First-principles data

When dicobalt hexacarbonyl tert-butylacetylene adsorbed on α-cristobalite SiO2(101) with 4.9 single silanols per nm² (molecular adsorption, coverage 0.61 nm⁻²) is calculated with r2SCAN+rVV10, the shortest hydrogen bond donated by surface O-H groups, H···O distance is 2.23 Å and the largest adsorption-induced change in Co-C bond length is 0.012 Å.